Within r²SCAN+rVV10, Cs3La2DyTe6 (space group C2/m) is found to have an E_form of -1.72 eV/atom.